{"formula": "C-type yttrium oxide", "case": "calcium atom occupying an yttrium lattice site paired with a hafnium atom occupying an yttrium lattice site (CaY–HfY), charge -1, spin 1/2, on the Y site with 6 O at a mean 2.28 Å and the Y site with 6 O at a mean 2.28 Å, about C1 symmetry, nucleus: Ca with 6 O at 2.35 to 2.46 Å, part of the defect, 5.4 Å from the atom with the most spin", "xc": "r2SCAN on HSE06 geometries", "calcium-43 NQCC [MHz]": -4.21, "spin density integrated over the atom's Voronoi cell [electrons]": 0.000}
{"formula": "monoclinic hafnium oxide", "case": "carbon atom occupying an oxygen lattice site paired with a calcium atom occupying a hafnium lattice site (CO–CaHf), charge 0, spin 1, on the O site with 3 Hf at a mean 2.08 Å, about C1 symmetry, nucleus: Ca with 6 O at 2.16 to 2.36 Å and 1 C at 2.42 Å, part of the defect, 2.42 Å from the atom with the most spin", "xc": "DD-PBE0 on HSE06 geometries", "calcium-43 NQCC [MHz]": -2.82, "spin density integrated over the atom's Voronoi cell [electrons]": 0.040}